Relaxed structures from a DFT study of an As vacancy near the interface of Al2O3 on As-terminated In0.5Ga0.5As(001)

They can include metastable forms and reference structures, such as a clean host or a free molecule. Learned potentials proposed many of the starting structures, and made any amorphous part.

A periodic cell (Al58As55Ga24H4In24O81, charge +2, net moment 1 μB), relaxed in r2SCAN:
246
Lattice="11.849 0 0 0 11.7451 0 -0.5169 -0.4714 31.2563" pbc="T T T"
As 0.903 0.734 0.231
As 7.946 2.067 0.248
As 4.125 4.704 0.211
As 8.137 7.72 0.264
As 10.632 4.848 0.405
H 5.215 5.747 0.406
As 0.651 6.516 0.48
As 9.584 9.706 0.637
As 3.968 9.925 0.659
In 11.783 2.776 1.563
In 5.733 2.972 1.679
In 5.961 8.633 1.693
Ga 2.592 11.665 1.746
Ga 8.523 0.018 1.751
Ga 2.573 5.69 1.871
Ga 9.013 5.943 1.886
In 11.657 8.614 1.883
As 4.125 1.397 3.08
As 10.072 1.414 3.107
As 7.379 4.446 3.116
As 4.101 7.243 3.112
As 1.392 4.13 3.307
As 1.39 10.135 3.277
As 7.3 10.217 3.278
As 10.126 7.307 3.532
Ga 8.682 2.857 4.588
In 5.649 -0.054 4.67
Ga 2.84 2.793 4.717
In 5.7 5.789 4.653
Ga 2.795 8.688 4.691
In 11.587 11.655 4.655
In 11.701 5.663 4.786
Ga 8.675 8.783 4.814
As 1.416 1.326 6.119
As 7.316 1.396 6.084
As 4.11 10.187 6.148
As 4.16 4.293 6.158
As 10.005 4.253 6.166
As 1.434 7.22 6.151
As 7.258 7.272 6.162
As 10.06 10.219 6.214
Ga 8.664 -0.062 7.6
In 5.759 2.832 7.63
In 11.667 2.8 7.597
Ga 2.76 5.756 7.605
Ga 8.632 5.767 7.596
In 11.663 8.686 7.627
Ga 2.743 11.625 7.629
In 5.705 8.755 7.66
As 4.077 7.248 9.046
As 10.062 1.339 9.053
As 4.128 1.359 9.07
As 1.38 4.308 9.065
As 7.311 4.318 9.108
As 10.004 7.236 9.055
As 1.389 10.167 9.1
As 7.31 10.244 9.099
Ga 2.77 2.844 10.513
Ga 8.717 2.796 10.492
In 11.555 5.726 10.526
In 5.625 5.785 10.517
Ga 2.73 8.673 10.548
Ga 8.659 8.73 10.536
In 11.637 -0.115 10.561
In 5.729 -0.044 10.615
As 1.373 1.423 11.967
As 7.33 1.496 12.048
As 10.009 4.209 12.025
As 4.122 4.267 12.034
As 1.303 7.189 11.969
As 7.253 7.231 11.951
As 4.156 10.115 11.971
As 10.025 10.191 12.035
Ga 2.849 -0.031 13.3
Ga 8.299 5.458 13.347
Ga 2.63 5.677 13.395
Ga 8.683 -0.001 13.452
In -0.167 2.858 13.55
In 11.529 8.591 13.48
In 5.76 8.701 13.518
In 6.164 3.381 13.563
As 4.311 1.491 14.633
As 1.39 10.262 14.695
As 9.744 6.966 14.784
As 3.938 7.205 14.788
As 7.389 10.284 14.888
As 10.168 1.34 15.105
As 1.395 4.274 15.094
In 5.53 -0.154 16.246
Ga 8.759 8.72 16.223
Ga 2.803 8.927 16.19
Ga 2.834 2.538 16.301
In 11.478 5.792 16.349
In -0.045 11.47 16.554
In 5.083 5.957 16.727
Ga 9.12 2.568 16.924
As 0.705 7.967 17.405
As 6.53 8.011 17.494
As 2.161 0.586 17.69
As 4.592 3.6 17.656
H 8.238 0.178 17.812
As 7.245 1.337 17.837
As 10.597 9.444 17.829
As 4.612 9.663 17.8
As 10.061 4.522 18.255
H 1.008 7.625 18.851
Al 3.06 3.942 19.409
O 9.648 -0.246 19.731
O 1.452 4.654 19.745
O 6.889 5.89 19.803
O 0.032 1.948 19.928
Al -0.102 3.731 19.878
Al 6.925 7.84 19.89
Al 1.611 1.028 20.001
Al 8.634 5.691 19.98
O 6.967 9.615 20.167
O 4.572 0.311 20.337
Al 7.476 1.734 20.279
O 8.797 7.466 20.375
Al 10.445 1.041 20.501
O 9.163 2.325 20.522
O 2.807 2.444 20.47
O 3.85 5.146 20.55
Al 8.379 10.654 20.502
O 6.065 2.764 20.732
Al 5.689 10.81 20.691
Al 4.482 1.907 20.827
Al 5.493 5.744 20.871
O 7.185 0.141 21.013
Al 2.161 5.824 21.038
O 5.474 7.512 21.082
O 1.176 -0.136 21.225
O 2.661 7.5 21.41
O 11.18 3.849 21.593
O 8.756 4.945 21.602
O 0.409 6.379 21.593
Al 9.879 8.221 21.642
O -0.272 8.882 21.822
O 9.164 9.846 21.864
Al 9.359 3.313 22.018
Al 4.163 8.302 22.025
O 4.772 10.013 22.045
O 10.54 0.74 22.277
Al 0.69 10.398 22.339
O 6.251 5.122 22.399
Al 1.108 7.845 22.385
O 4.368 2.651 22.52
Al 6.167 3.325 22.471
O 2.006 4.768 22.516
O 7.795 2.54 22.62
Al 0.198 4.992 22.634
Al 2.734 3.254 22.912
Al 7.935 5.889 22.923
O 9.31 7.146 22.975
O 1.964 9.39 23.029
Al 9.761 10.819 23.213
Al 11.428 1.84 23.354
O 1.262 2.42 23.362
Al 4.808 10.957 23.602
O 5.903 0.74 23.728
O 10.11 2.995 23.678
O 4.119 7.699 23.73
O 11.443 10.712 23.799
O 8.499 0.005 23.997
Al 7.495 1.456 23.994
O 3.553 0.493 24.149
O 1.246 7.298 24.097
O 7.111 7.061 24.214
O 6.114 3.14 24.31
O -0.387 5.159 24.324
O 8.317 4.84 24.385
O 6.158 10.008 24.391
Al 4.658 1.911 24.464
O 9.085 9.427 24.524
Al 8.833 7.705 24.61
Al 2.595 8.555 24.579
O 3.251 3.293 24.683
Al 5.421 7.176 24.789
Al 9.967 4.291 24.907
O 3.785 9.943 24.871
O -0.048 1.37 25.036
Al 7.747 10.439 24.972
Al 6.694 4.601 25.122
Al 1.506 2.348 25.269
O 5.142 5.473 25.289
Al 0.826 6.082 25.327
Al -0.127 -0.332 25.395
Al 3.033 -0.33 25.696
O 7.916 1.64 25.793
Al 3.636 4.615 25.853
O 9.59 6.94 25.944
O 1.363 10.706 25.948
O 2.48 5.873 25.952
Al 5.349 9.832 26.008
O 2.467 1.267 26.314
O 4.961 1.931 26.28
O 0.973 3.648 26.279
O 5.359 8.073 26.328
O 9.869 3.434 26.447
O 2.251 8.408 26.354
O 10.318 -0.013 26.479
Al 9.553 1.634 26.585
O 7.139 10.247 26.609
Al 6.581 2.286 26.769
O 6.83 4.051 26.763
O 0.306 6.681 26.922
O 4.431 11.078 26.904
Al 10.591 7.52 27.24
O 11.159 9.214 27.277
Al 1.146 9.521 27.362
O 3.536 3.827 27.475
Al 2.154 6.936 27.496
Al 3.517 2.008 27.556
Al 1.105 3.627 28.011
Al 10.632 10.788 27.995
Al 5.226 7.579 28.051
Al 9.702 3.674 28.294
O 3.851 6.49 28.258
Al 7.705 9.99 28.274
O 9.398 1.895 28.36
O 6.916 1.981 28.434
Al 6.768 4.801 28.36
O 6.605 6.538 28.43
O 8.408 8.431 28.37
O 0.471 11.095 28.393
O 1.867 2.107 28.643
O 11.354 4.074 28.707
O 1.69 5.271 28.709
O 1.777 8.4 28.71
O 9.065 11.081 28.742
Al 4.767 11.196 28.666
O 8.476 4.874 28.766
O 10.337 6.728 28.829
O 4.707 9.104 28.806
O 4.464 1.304 28.923
Al 3.637 4.857 28.995
O 6.556 11.134 29.034
Al 8.443 6.821 29.077
Al 8.026 0.779 29.214
O 5.44 4.06 29.24
O 2.975 11.002 29.187
Al -0.086 5.714 29.336
Al 1.554 0.435 29.357
Al 3.07 9.242 29.571
Al 5.691 2.317 29.709
H 9.488 9.422 30.463

A periodic cell (Al58As55Ga24H4In24O81, charge +1), relaxed in r2SCAN:
246
Lattice="11.849 0 0 0 11.7451 0 -0.5169 -0.4714 31.2563" pbc="T T T"
As 0.916 0.708 0.228
As 4.136 4.703 0.226
As 7.957 2.055 0.261
As 8.121 7.733 0.264
As 10.65 4.821 0.415
H 5.247 5.721 0.434
As 0.671 6.489 0.519
As 3.464 9.325 0.635
As 9.608 9.688 0.643
In 5.796 8.71 1.544
In 11.807 2.737 1.561
Ga 2.647 11.441 1.594
Ga 8.53 -0.013 1.747
In 5.725 2.915 1.684
Ga 2.624 5.699 1.919
Ga 9.008 5.923 1.86
In 11.689 8.594 1.895
As 4.109 1.275 3.001
As 10.095 1.365 3.107
As 7.4 4.397 3.103
As 4.196 7.178 3.179
As 7.259 10.153 3.204
As 1.425 4.085 3.298
As 1.404 10.109 3.304
As 10.135 7.261 3.519
Ga 8.7 2.809 4.558
In 5.662 11.643 4.625
Ga 2.862 2.692 4.661
In 5.733 5.702 4.672
Ga 2.821 8.618 4.665
In 11.601 11.601 4.655
In 11.73 5.618 4.764
Ga 8.656 8.735 4.757
As 1.446 1.257 6.116
As 7.334 1.343 6.054
As 4.203 4.168 6.13
As 10.04 4.194 6.144
As 1.474 7.153 6.147
As 4.139 10.129 6.13
As 7.298 7.208 6.155
As 10.057 10.153 6.182
Ga 2.837 5.665 7.547
Ga 8.688 -0.102 7.551
In 5.782 2.742 7.628
In 11.693 2.734 7.569
Ga 8.695 5.723 7.568
In 11.687 8.63 7.586
In 5.719 8.68 7.629
Ga 2.773 11.546 7.615
As 10.089 1.272 9.033
As 1.47 4.219 8.998
As 4.135 7.142 9.039
As 10.072 7.161 9.041
As 7.36 10.174 9.036
As 4.165 1.269 9.081
As 7.351 4.265 9.066
As 1.427 10.08 9.089
Ga 8.773 2.799 10.442
In -0.131 5.678 10.443
Ga 2.769 2.738 10.496
In 5.736 5.73 10.527
Ga 2.774 8.564 10.53
Ga 8.724 8.691 10.47
In 11.67 11.554 10.539
In 5.764 11.568 10.574
As 10.252 4.104 11.91
As 7.331 7.244 11.935
As 1.379 1.346 11.979
As 7.492 1.328 11.959
As 4.107 4.261 11.994
As 1.383 7.1 12.005
As 4.211 9.983 11.956
As 10.093 10.063 11.999
Ga 8.812 5.644 13.055
Ga 2.738 11.471 13.22
In 5.68 2.63 13.269
Ga 8.904 -0.079 13.476
Ga 2.663 5.614 13.521
In 11.605 8.52 13.501
In 5.769 8.609 13.608
In -0.22 2.635 13.688
As 4.109 1.14 14.693
Ga 7.309 4.68 14.697
As 1.386 10.158 14.757
As 9.859 6.97 14.882
As 4.026 7.064 14.949
As 7.443 10.269 14.865
As 9.92 1.35 15.179
As 1.351 4.208 15.164
Ga 2.709 2.383 16.292
Ga 8.754 8.727 16.278
Ga 2.823 8.836 16.26
In 5.606 11.489 16.317
In -0.192 -0.229 16.445
In 5.716 5.737 16.504
In 11.435 5.698 16.599
H 7.344 2.671 16.959
As 0.73 7.942 17.457
As 6.575 8.004 17.538
As 4.529 3.557 17.577
As 2.045 0.501 17.702
As 6.397 1.899 17.848
As 10.629 9.452 17.828
As 4.637 9.599 17.851
As 9.956 4.492 18.372
H 1.041 7.691 18.92
Al 3.088 3.895 19.498
O 9.534 -0.101 19.593
O 1.495 4.654 19.744
O -0.01 2.015 19.918
Al -0.145 3.826 19.88
O 6.937 5.929 19.863
Al 6.951 7.867 19.934
Al 1.537 1.062 20.001
Al 8.722 5.775 20.015
Al 7.37 1.864 20.209
O 6.954 9.651 20.174
O 4.505 0.324 20.349
Al 10.347 1.161 20.406
O 8.777 7.563 20.429
Al 8.343 10.74 20.422
O 2.784 2.423 20.506
O 9.049 2.415 20.503
O 3.879 5.157 20.54
Al 5.643 10.824 20.642
O 5.955 2.818 20.796
O 7.116 0.23 20.853
Al 5.519 5.777 20.887
Al 4.421 1.875 20.96
Al 2.167 5.848 21.023
O 5.471 7.544 21.091
O 1.145 -0.094 21.238
O 2.661 7.525 21.397
O 0.412 6.394 21.573
O 11.194 3.825 21.654
O 8.774 5.018 21.662
Al 9.845 8.322 21.675
O -0.287 8.914 21.821
O 9.172 9.985 21.802
Al 9.313 3.362 22.032
Al 4.157 8.334 22.022
O 4.764 10.046 22.04
O 10.475 0.848 22.211
Al 0.675 10.427 22.333
O 6.234 5.171 22.438
Al 1.096 7.869 22.361
Al 6.129 3.383 22.518
O 2.013 4.822 22.525
O 7.753 2.607 22.642
O 4.319 2.689 22.595
Al 0.193 5.029 22.643
Al 2.711 3.327 22.998
Al 7.93 5.952 22.956
O 9.296 7.228 22.999
O 1.955 9.42 23.007
Al 9.749 10.996 23.125
Al 11.4 1.936 23.307
O 1.246 2.482 23.396
Al 4.796 11 23.597
O 5.878 0.799 23.713
O 10.054 3.039 23.703
O 4.109 7.732 23.726
O 11.409 10.801 23.746
O 8.474 0.084 23.983
Al 7.463 1.53 24.018
O 1.232 7.331 24.073
O 3.536 0.533 24.155
O 7.097 7.126 24.227
O 6.092 3.184 24.349
O -0.398 5.196 24.334
O 8.294 4.902 24.425
O 6.152 10.076 24.388
Al 4.631 1.95 24.495
O 9.077 9.494 24.506
Al 8.823 7.78 24.632
Al 2.586 8.594 24.555
O 3.232 3.342 24.741
Al 5.408 7.219 24.797
Al 9.946 4.34 24.926
O 3.776 9.981 24.856
O -0.098 1.417 25.003
Al 7.75 10.499 24.959
Al 6.678 4.648 25.156
Al 1.455 2.371 25.301
O 5.126 5.521 25.313
Al 0.8 6.15 25.326
Al -0.164 -0.285 25.362
Al 3.012 -0.3 25.692
O 7.89 1.68 25.814
Al 3.621 4.666 25.895
O 1.33 10.743 25.901
O 2.446 5.905 25.958
O 9.579 6.995 25.955
Al 5.347 9.878 26.004
O 2.443 1.292 26.326
O 4.945 1.958 26.302
O 0.934 3.659 26.318
O 5.344 8.121 26.329
O 2.232 8.447 26.315
O 10.301 0.033 26.474
O 9.846 3.483 26.465
Al 9.539 1.682 26.589
O 7.143 10.283 26.598
Al 6.561 2.326 26.802
O 6.806 4.09 26.792
O 0.287 6.737 26.92
O 4.413 11.111 26.898
Al 10.569 7.569 27.266
O 11.142 9.261 27.272
Al 1.13 9.563 27.332
O 3.521 3.862 27.502
Al 2.134 6.995 27.489
Al 3.495 2.038 27.576
Al 1.09 3.655 28.043
Al 10.634 10.838 27.99
Al 5.208 7.627 28.057
O 3.834 6.527 28.246
Al 9.689 3.708 28.317
Al 7.712 10.018 28.262
O 9.388 1.927 28.366
Al 6.755 4.85 28.385
O 6.588 6.587 28.441
O 8.424 8.457 28.359
O 0.48 11.142 28.361
O 6.909 2.023 28.464
O 1.862 2.135 28.665
O 11.341 4.106 28.733
O 1.676 5.303 28.732
O 1.77 8.458 28.658
O 9.066 11.11 28.742
Al 4.759 11.214 28.666
O 8.465 4.916 28.782
O 4.704 9.159 28.801
O 4.463 1.335 28.928
O 10.342 6.762 28.855
Al 3.614 4.905 29.016
O 6.559 11.164 29.019
Al 8.443 6.86 29.108
Al 8.015 0.8 29.22
O 2.982 11.04 29.206
O 5.432 4.1 29.26
Al 1.555 0.452 29.367
Al -0.092 5.74 29.376
Al 3.056 9.276 29.59
Al 5.674 2.354 29.731
H 9.525 9.415 30.472

A periodic cell (Al58As55Ga24H4In24O81, net moment 1 μB), relaxed in r2SCAN:
246
Lattice="11.849 0 0 0 11.7451 0 -0.5169 -0.4714 31.2563" pbc="T T T"
As 0.924 0.689 0.219
As 4.124 4.662 0.205
As 7.95 2.04 0.26
As 8.107 7.696 0.257
As 10.615 4.756 0.399
H 5.231 5.676 0.444
As 0.634 6.43 0.508
As 3.45 9.292 0.625
As 9.59 9.652 0.651
In 11.779 2.688 1.572
In 5.771 8.664 1.558
Ga 2.626 11.399 1.609
In 5.702 2.869 1.693
Ga 8.505 11.692 1.751
Ga 2.597 5.643 1.905
Ga 8.983 5.869 1.857
In 11.666 8.536 1.902
As 4.084 1.227 3.021
As 10.068 1.312 3.117
As 7.368 4.344 3.121
As 4.161 7.122 3.178
As 7.236 10.106 3.213
As 1.396 4.042 3.302
As 1.374 10.06 3.311
As 10.109 7.205 3.525
Ga 8.671 2.747 4.584
Ga 2.82 2.642 4.681
In 5.685 5.643 4.689
Ga 2.786 8.559 4.68
In 11.561 11.539 4.676
In 5.632 11.581 4.651
In 11.697 5.562 4.787
Ga 8.622 8.67 4.773
As 1.392 1.209 6.135
As 7.31 1.267 6.086
As 4.148 4.119 6.159
As 10.01 4.131 6.167
As 1.439 7.098 6.175
As 7.258 7.142 6.165
As 4.109 10.056 6.153
As 10.016 10.093 6.207
In 5.746 2.683 7.634
In 11.651 2.678 7.631
Ga 2.779 5.606 7.607
Ga 8.644 5.649 7.587
In 11.642 8.568 7.616
Ga 2.73 11.489 7.617
Ga 8.644 11.552 7.618
In 5.687 8.596 7.667
As 4.122 1.209 9.069
As 10.018 1.23 9.092
As 1.412 4.168 9.082
As 7.293 4.207 9.089
As 4.119 7.052 9.1
As 10.015 7.09 9.059
As 1.391 10.023 9.099
As 7.315 10.06 9.107
Ga 2.8 2.702 10.536
Ga 8.652 2.723 10.518
In 11.606 5.615 10.52
Ga 2.742 8.505 10.545
In 11.633 11.502 10.548
In 5.686 5.611 10.628
Ga 8.663 8.539 10.562
In 5.699 11.504 10.573
As 1.394 1.282 11.954
As 7.258 1.323 12.018
As 10.065 4.092 11.998
As 1.356 7.035 12.004
As 4.158 9.939 11.979
As 10.048 10.004 11.989
As 4.187 4.062 12.145
As 7.301 7.05 12.091
Ga 2.786 11.502 13.282
Ga 8.751 -0.155 13.378
Ga 5.68 2.576 13.481
In -0.183 2.665 13.541
Ga 2.643 5.519 13.502
Ga 8.687 5.5 13.481
In -0.216 8.529 13.496
In 5.763 8.58 13.593
As 4.156 1.169 14.749
As 1.339 10.229 14.76
As 9.949 7.014 14.897
As 3.899 7.141 14.862
As 7.384 10.23 14.874
As 9.982 1.28 14.956
As 1.284 4.185 15.128
In 7.906 3.179 15.253
Ga 8.775 8.726 16.242
Ga 2.729 2.492 16.307
Ga 2.778 8.925 16.265
In 5.71 -0.149 16.439
In -0.209 -0.206 16.527
In 11.47 5.729 16.615
In 5.074 5.928 16.807
H 8.55 0.825 17.459
As 0.721 7.988 17.491
As 6.539 7.988 17.529
As 7.304 1.677 17.59
As 2.039 0.566 17.696
As 4.501 3.553 17.651
As 4.629 9.633 17.843
As 10.583 9.463 17.862
As 9.956 4.518 18.356
H 1.042 7.769 18.956
Al 3.034 3.999 19.428
O 9.615 -0.136 19.665
O 1.448 4.726 19.771
O 0.013 2.047 19.937
Al -0.158 3.853 19.888
O 6.934 5.957 19.86
Al 6.945 7.892 19.928
Al 1.572 1.113 20.01
Al 8.714 5.792 20.006
Al 7.451 1.849 20.064
O 6.959 9.676 20.158
O 4.512 0.379 20.302
Al 10.396 1.16 20.442
O 8.78 7.581 20.426
Al 8.355 10.752 20.439
O 9.104 2.41 20.521
O 2.786 2.51 20.496
O 3.863 5.208 20.539
Al 5.652 10.879 20.603
O 6.068 2.835 20.701
O 7.139 0.257 20.829
Al 4.482 1.977 20.798
Al 5.514 5.798 20.884
Al 2.164 5.889 21.042
O 5.475 7.567 21.095
O 1.164 -0.057 21.236
O 2.656 7.57 21.4
O 8.783 5.028 21.647
O 0.41 6.431 21.606
O 11.197 3.86 21.658
Al 9.85 8.337 21.676
O -0.283 8.951 21.818
O 9.155 9.986 21.834
Al 9.332 3.374 22.032
Al 4.163 8.374 22.007
O 4.771 10.088 22.009
O 10.512 0.846 22.239
Al 0.686 10.463 22.329
O 6.251 5.174 22.419
Al 1.095 7.909 22.372
O 4.385 2.712 22.5
Al 6.178 3.373 22.456
O 2.029 4.845 22.53
O 7.795 2.625 22.665
Al 0.211 5.046 22.651
Al 2.751 3.317 22.887
Al 7.942 5.959 22.941
O 9.309 7.234 22.996
O 1.96 9.456 23.01
Al 9.771 11.006 23.134
Al 11.434 1.956 23.304
O 1.279 2.498 23.345
Al 4.817 11.027 23.572
O 5.907 0.804 23.718
O 10.089 3.054 23.708
O 4.119 7.764 23.713
O 11.426 10.8 23.762
O 8.495 0.09 23.994
Al 7.487 1.54 24.016
O 3.556 0.56 24.13
O 1.241 7.37 24.083
O 7.108 7.131 24.22
O 6.102 3.197 24.317
O -0.382 5.218 24.339
O 8.313 4.916 24.415
O 6.163 10.076 24.367
Al 4.661 1.973 24.461
Al 2.6 8.624 24.549
O 9.091 9.491 24.526
Al 8.835 7.778 24.631
O 3.261 3.348 24.672
Al 5.415 7.234 24.78
O 3.793 10.011 24.839
Al 9.962 4.356 24.924
Al 7.759 10.498 24.945
O -0.035 1.435 24.983
Al 6.683 4.657 25.122
Al 1.513 2.4 25.249
O 5.132 5.534 25.286
Al 0.82 6.169 25.321
Al -0.129 -0.256 25.36
Al 3.035 -0.271 25.672
O 7.908 1.699 25.814
Al 3.627 4.669 25.849
O 2.469 5.926 25.944
O 1.36 10.762 25.9
O 9.598 6.998 25.956
Al 5.355 9.894 25.984
O 2.47 1.318 26.303
O 4.964 1.976 26.279
O 0.982 3.679 26.284
O 5.351 8.136 26.315
O 2.262 8.469 26.312
O 10.34 0.07 26.472
O 9.867 3.497 26.466
Al 9.549 1.702 26.592
O 7.147 10.293 26.585
Al 6.574 2.345 26.791
O 6.814 4.11 26.767
O 0.312 6.755 26.92
O 4.426 11.127 26.887
Al 10.589 7.586 27.26
O 11.163 9.279 27.267
Al 1.155 9.582 27.326
O 3.541 3.878 27.471
Al 2.162 7.014 27.478
Al 3.519 2.055 27.552
Al 1.114 3.666 28.013
Al 5.224 7.644 28.043
Al 10.658 10.86 27.983
O 3.853 6.545 28.243
Al 7.728 10.032 28.246
Al 9.706 3.723 28.321
O 9.4 1.943 28.37
Al 6.767 4.867 28.359
O 6.605 6.604 28.416
O 8.439 8.472 28.357
O 0.505 11.157 28.355
O 6.923 2.047 28.456
O 1.88 2.147 28.648
O 11.366 4.12 28.708
O 1.7 5.314 28.714
O 1.791 8.474 28.652
O 9.082 11.126 28.724
Al 4.775 11.229 28.653
O 8.477 4.933 28.763
O 10.36 6.774 28.847
O 4.723 9.175 28.794
O 4.48 1.352 28.908
Al 3.633 4.913 28.993
O 6.575 11.18 29.003
Al 8.455 6.869 29.097
Al 8.023 0.813 29.213
O 5.444 4.122 29.243
O 3.006 11.055 29.213
Al -0.065 5.754 29.349
Al 1.578 0.468 29.364
Al 3.077 9.288 29.59
Al 5.683 2.373 29.724
H 9.507 9.39 30.481

A periodic cell (Al58As55Ga24H4In24O81, net moment 1 μB), relaxed in r2SCAN:
246
Lattice="11.849 0 0 0 11.7451 0 -0.5169 -0.4714 31.2563" pbc="T T T"
As 0.934 0.711 0.217
As 7.95 2.056 0.248
As 4.131 4.678 0.195
As 8.115 7.712 0.254
As 10.632 4.784 0.389
H 5.236 5.699 0.417
As 0.652 6.454 0.486
As 3.466 9.319 0.626
As 9.598 9.671 0.641
In 5.787 8.684 1.549
In 11.793 2.716 1.561
Ga 2.643 11.428 1.6
In 5.713 2.9 1.676
Ga 8.515 11.717 1.74
Ga 8.998 5.896 1.849
Ga 2.61 5.67 1.892
In 11.685 8.562 1.879
As 4.101 1.259 3.01
As 10.078 1.343 3.107
As 7.38 4.374 3.108
As 4.176 7.146 3.172
As 7.248 10.133 3.204
As 1.409 4.071 3.293
As 1.388 10.086 3.298
As 10.127 7.237 3.51
Ga 8.684 2.787 4.569
In 5.645 11.611 4.638
Ga 2.838 2.673 4.667
In 5.701 5.668 4.682
Ga 2.801 8.589 4.667
In 11.578 11.571 4.66
In 11.712 5.596 4.772
Ga 8.641 8.704 4.757
As 1.417 1.237 6.12
As 7.314 1.315 6.067
As 4.119 10.093 6.143
As 4.158 4.149 6.156
As 10.028 4.167 6.158
As 1.453 7.13 6.163
As 7.277 7.173 6.15
As 10.032 10.128 6.192
In 5.74 2.702 7.637
In 11.685 2.717 7.605
Ga 2.789 5.642 7.599
Ga 8.67 5.694 7.575
In 5.699 8.625 7.642
In 11.665 8.609 7.601
Ga 2.746 11.523 7.62
Ga 8.662 11.613 7.577
As 7.313 10.139 9.047
As 4.122 1.235 9.098
As 10.061 1.262 9.057
As 1.441 4.188 9.085
As 7.309 4.238 9.062
As 4.117 7.101 9.083
As 10.046 7.134 9.055
As 1.401 10.061 9.103
Ga 8.674 2.744 10.457
In 11.656 5.652 10.512
Ga 8.698 8.678 10.472
Ga 2.806 2.725 10.586
In 5.672 5.622 10.577
Ga 2.746 8.542 10.555
In 5.71 11.522 10.591
In 11.651 11.547 10.555
As 7.24 7.239 11.921
As 1.355 1.329 12.013
As 7.353 1.311 11.952
As 10.074 4.109 11.984
As 1.373 7.07 12.036
As 4.148 9.968 12.002
As 10.077 10.048 12.007
As 4.19 4.128 12.154
Ga 8.916 5.934 13.036
Ga 2.744 11.503 13.31
Ga 8.762 -0.119 13.397
Ga 2.689 5.57 13.533
In -0.219 8.546 13.522
In -0.215 2.716 13.649
In 5.706 8.575 13.644
In 5.875 2.67 13.666
As 4.087 1.135 14.816
As 1.365 10.179 14.82
As 9.901 7.021 14.912
As 7.362 10.247 14.853
As 4.057 6.964 14.99
As 9.918 1.333 15.06
As 1.336 4.191 15.174
Ga 7.784 2.822 15.717
Ga 8.692 8.74 16.274
Ga 2.819 8.767 16.272
Ga 2.717 2.434 16.414
In 5.588 11.463 16.44
In -0.226 -0.235 16.583
In 5.702 5.53 16.619
In 11.444 5.668 16.603
As 0.689 7.925 17.468
As 6.567 7.924 17.518
H 8.482 0.529 17.553
As 7.254 1.401 17.707
As 2.011 0.515 17.779
As 4.507 3.389 17.779
As 10.556 9.411 17.859
As 4.609 9.503 17.871
As 9.918 4.473 18.344
H 0.987 7.677 18.933
Al 3.004 3.992 19.45
O 9.614 -0.177 19.697
O 1.419 4.717 19.768
Al -0.185 3.834 19.887
O 6.913 5.943 19.86
Al 6.938 7.882 19.923
O 0.001 2.029 19.972
Al 8.689 5.769 20
Al 1.554 1.102 20.081
Al 7.475 1.806 20.145
O 6.944 9.669 20.159
O 4.539 0.392 20.285
O 8.772 7.556 20.428
Al 10.402 1.114 20.476
O 9.127 2.38 20.532
O 3.843 5.202 20.549
Al 8.351 10.718 20.475
O 2.738 2.528 20.647
Al 5.654 10.882 20.635
Al 4.51 2.017 20.703
O 6.116 2.847 20.689
O 7.151 0.226 20.915
Al 5.497 5.79 20.888
Al 2.146 5.881 21.05
O 5.466 7.561 21.094
O 1.146 -0.076 21.287
O 2.643 7.561 21.408
O 11.169 3.872 21.645
O 8.762 5.007 21.638
O 0.4 6.42 21.616
Al 9.849 8.302 21.679
O -0.294 8.932 21.841
O 9.143 9.94 21.859
Al 9.336 3.364 22.033
Al 4.153 8.363 22.007
O 4.751 10.083 22.011
O 10.501 0.792 22.264
O 6.244 5.167 22.421
Al 1.087 7.889 22.392
Al 0.666 10.44 22.368
O 4.427 2.686 22.471
Al 6.183 3.363 22.451
O 2.014 4.8 22.509
Al 0.208 5.022 22.649
O 7.797 2.598 22.656
Al 2.728 3.223 22.724
Al 7.935 5.943 22.936
O 9.305 7.209 23.002
O 1.946 9.434 23.034
Al 9.752 10.938 23.184
Al 11.421 1.904 23.32
O 1.258 2.455 23.304
Al 4.806 11.013 23.578
O 5.901 0.777 23.741
O 10.089 3.025 23.702
O 4.114 7.753 23.713
O 11.416 10.773 23.804
O 8.482 0.068 24.008
Al 7.478 1.522 24.017
O 3.542 0.544 24.114
O 1.242 7.334 24.095
O 7.103 7.11 24.225
O 6.114 3.178 24.312
O -0.393 5.198 24.333
Al 4.646 1.969 24.428
O 8.315 4.896 24.405
O 6.148 10.043 24.366
O 9.074 9.478 24.527
O 3.242 3.319 24.609
Al 8.824 7.761 24.632
Al 2.596 8.599 24.559
Al 5.407 7.215 24.777
O 3.781 9.998 24.846
Al 9.961 4.329 24.913
O -0.024 1.432 25
Al 7.734 10.483 24.951
Al 6.681 4.647 25.109
Al 1.539 2.411 25.201
O 5.126 5.511 25.266
Al 0.829 6.114 25.327
Al -0.122 -0.255 25.385
Al 3.029 -0.274 25.666
O 7.906 1.689 25.814
Al 3.614 4.637 25.799
O 2.49 5.923 25.94
O 1.362 10.759 25.922
O 9.586 6.995 25.963
Al 5.336 9.876 25.985
O 1 3.702 26.24
O 2.465 1.321 26.282
O 4.953 1.978 26.259
O 5.34 8.117 26.312
O 2.256 8.46 26.32
O 10.335 0.062 26.48
O 9.869 3.483 26.46
Al 9.542 1.691 26.595
O 7.127 10.281 26.59
Al 6.563 2.343 26.771
O 6.817 4.106 26.756
O 0.315 6.725 26.92
O 4.422 11.127 26.881
Al 10.601 7.57 27.248
O 11.161 9.266 27.268
Al 1.153 9.574 27.335
O 3.533 3.871 27.444
Al 3.516 2.05 27.529
Al 2.17 7.003 27.473
Al 1.119 3.666 27.977
Al 5.225 7.636 28.043
Al 10.645 10.844 27.986
O 3.853 6.543 28.25
Al 9.706 3.72 28.311
Al 6.767 4.859 28.348
Al 7.708 10.033 28.252
O 9.393 1.943 28.372
O 6.912 2.043 28.439
O 6.605 6.595 28.416
O 8.416 8.476 28.374
O 0.489 11.146 28.367
O 1.869 2.144 28.622
Al 4.766 11.231 28.644
O 11.37 4.119 28.682
O 1.706 5.302 28.699
O 1.788 8.461 28.658
O 9.068 11.125 28.721
O 8.476 4.926 28.76
O 10.355 6.771 28.837
O 4.722 9.172 28.786
O 4.467 1.351 28.897
Al 3.633 4.903 28.969
O 6.563 11.187 29.006
Al 8.451 6.867 29.087
Al 8.015 0.817 29.204
O 5.436 4.115 29.225
O 2.996 11.049 29.199
Al 1.572 0.469 29.349
Al -0.06 5.751 29.323
Al 3.076 9.284 29.584
Al 5.676 2.369 29.706
H 9.506 9.406 30.469
